First-principles data

Within r2SCAN meta-GGA, orthorhombic Y6RhCu5 in Cmmm is found to have a bare plasma frequency ωpl of 4.21 eV, an rms Fermi velocity ⟨v_F²⟩^(1/2) of 4.58 ×10⁵ m/s, a product of resistivity and mean free path of 13.7 ×10⁻¹⁶ Ω m², a plasma frequency along the direction where it is lowest of 4.10 eV, a largest principal plasma frequency of 4.27 eV and a product of bulk resistivity and mean free path (ρ0λ) along the optimal axis of 13.3 ×10⁻¹⁶ Ω m².
Within r2SCAN meta-GGA, monoclinic Ir2Sn3 in C2/c is found to have a 400–700 nm absorption cross section per volume of a sphere in water in the small-particle limit of 11 μm²/μm³ and a 700–1350 nm absorption cross section per volume of a sphere in water in the small-particle limit of 4.3 μm²/μm³.
monoclinic Cu2As2O7 in C2/m was studied in r2SCAN+U, where its principal component of the electric field gradient at the copper site equals 23.2 ×10²¹ V/m², its Cu-site field-gradient asymmetry parameter equals 0.15, its unsigned quadrupole coupling constant (QCC) of Cu equals 124 MHz, its frequency of the uppermost Cu NQR line equals 62.1 MHz, its principal component of the electric field gradient at the arsenic site equals 14.9 ×10²¹ V/m² and its As-site field-gradient asymmetry parameter equals 0.07.
Within r2SCAN meta-GGA, rhombohedral Ba2Pt6GaAs in R-3m is found to have a shortest Pt–As bond length of 2.45 Å, a shortest Pt–Ga bond length of 2.53 Å and a shortest Ba–Pt bond length of 3.30 Å.
Within r2SCAN meta-GGA, LaTiAsO2 in Cmcm is found to have an absorptance averaged over the solar spectrum in the opaque limit of 65 %, a visible light transmittance of a 10 nm film of 49 %, a spectral extent of optical hyperbolicity of 0.00 eV and an average interband ε₂ between 800 and 2500 nm of 8.7.
tetragonal Rb2HgPdI6 in I4/mmm was studied in r2SCAN+rVV10, where its avg. Bader charge (Rb) equals 0.88 e, its avg. Bader charge (Hg) equals 0.36 e, its avg. Bader charge (Pd) equals 0.19 e and its avg. Bader charge (I) equals -0.38 e.
Within r2SCAN+rVV10 shifted to the HSE06 gap, monoclinic KNaBi2Cl8 in P2/m is found to have a direct optical absorption onset E_onset at 1 μm⁻¹ of 3.76 eV, a theoretical optical absorption onset relative to Eg of 0.41 eV, a direct optical absorption onset E_onset at 10 μm⁻¹ of 4.99 eV, an optical absorption coefficient for vertical transitions at a wavelength of 589 nm of 0.00 per μm and a photovoltaic efficiency limit of a 0.5 μm film from direct optical transitions of 0.3 %.
rhombohedral YInTeS in R3m was studied in r2SCAN+rVV10, where its density-of-states mass of conduction electrons equals 5.8 m_0, its effective density of states at the conduction band edge at 300 K equals 3.5e+20 per cm³, its energy distance from the lowest conduction band to the next equals 0.17 eV, its hole mass equals 0.30 m_0, its DOS effective mass m*_DOS (holes) equals 0.33 m_0 and its valence-band effective DOS at 300 K equals 4.7e+18 per cm³.
C12H10Br2Te in I41 was studied in r2SCAN+rVV10, where its hole eff. mass (ab plane) equals 2.0 m_0 and its c-axis hole mass mh,c equals 7.6 m_0.
Within r2SCAN+U, monoclinic CaLaMo2O6 in Pm is found to have a density-of-states mass of conduction electrons of 5.9 m_0, an effective density of states at the conduction band edge at 300 K of 3.6e+20 per cm³, a gap to the next-higher conduction band in the same spin channel of 0.00 eV, a hole mass of 6.1 m_0, a DOS effective mass m*_DOS (holes) of 16 m_0 and a valence-band effective DOS at 300 K of 1.6e+21 per cm³.
Within r2SCAN meta-GGA, cubic ScRu2Si in Fm-3m is found to have an ε″ (interband, 3 eV) of 7.0 and an ε″ (interband, 5 eV) of 24.
Within r2SCAN meta-GGA, monoclinic AgAu7In2Bi2 in C2/m is found to have a principal component of the electric field gradient at the indium site of -15.5 ×10²¹ V/m², an In-site field-gradient asymmetry parameter of 0.18, an unsigned quadrupole coupling constant (QCC) of In of 290 MHz, a frequency of the uppermost In NQR line of 48.2 MHz, a principal component of the electric field gradient at the bismuth site of -19.9 ×10²¹ V/m² and a Bi-site field-gradient asymmetry parameter of 0.36.
Within HSE06 hybrid DFT, Hg3PuSe2Cl6 in C2/m is found to have a theoretical minimum vertical gap between the valence and conduction bands of 2.10 eV.
Within r2SCAN meta-GGA, V5Si3 in I4/mcm is found to have a reflectivity at 450 nm of 53 %, a reflectivity at 550 nm of 55 %, a reflectivity at 633 nm of 56 % and a reflectivity at 650 nm of 57 %.
orthorhombic TlZnRhF6 in Imma was studied in r2SCAN meta-GGA, where its energy offset between the first and second valence bands equals 0.06 eV.
orthorhombic BaYAuSi3 in Fmmm was studied in r2SCAN meta-GGA, where its principal component of the electric field gradient at the barium site equals -3.21 ×10²¹ V/m², its Ba-site field-gradient asymmetry parameter equals 0.90, its unsigned quadrupole coupling constant (QCC) of Ba equals 18.3 MHz, its frequency of the uppermost Ba NQR line equals 10.3 MHz, its principal component of the electric field gradient at the yttrium site equals -2.30 ×10²¹ V/m² and its Y-site field-gradient asymmetry parameter equals 0.55.